Compound, Space group, Case, Method, Electron affinity (EA) [eV]
Mg2HgS3, Fdd2, "(010) surface, 18.2 Å film", PBEsol, 4.37
trigonal Zr3SSe5, No. 157, "nanosheet, 2 layers", r²SCAN+rVV10, 5.24